First-principles data

According to GGA-PBEsol, an ordered Sn0.5Ge0.5Se0.5Te0.5(010) slab (Cc) (8.4-Å-thick slab) has an ionization energy of 4.7 eV.

According to HSE06+D3(BJ), substitutional S on the Se site (S_Se) (site 1 of 4) in Ti2NbMoSe8 (P1) (1 of 32 replaced) (remark: doubtful: it includes the strain energy of another functional's geometry) has a substitution energy of -0.5 eV.

According to HSE, NbPt2Al5 (Fmmm) has a calculated band gap of 0.0 eV.

According to GGA-PBEsol, WPt6Ni (P4/mmm) has a density of states within about 0.4 eV of the Fermi level of 1.084 states/eV per atom, a spin polarisation near the Fermi level of -13.75 % and a largest spin moment on one atom of 0.393 μB.

According to r²SCAN, Sr2CaZn3Sn4 (C222) has a lattice constant a of 6.668 Å, a lattice constant b of 6.670 Å and a lattice constant c of 12.01 Å.

According to GGA-PBEsol, ordered NbRhAs0.75P0.25 (Pm) has a bulk modulus of 232 GPa.

According to AM05, a neutral Ag self-interstitial (Ag_i) in Ag3AsO4 (P-1) (32-atom supercell, elemental reference states) (remark: doubtful: it includes the strain energy of another functional's geometry) has a formation energy of 1.2 eV.

At the SevenNet-0 (machine-learned potential) level, substitutional Sn on the Ge site (Sn_Ge) in BaPdSiGe2 (I4mm) (1 of 10 replaced) shows a substitution energy of 0.0 eV.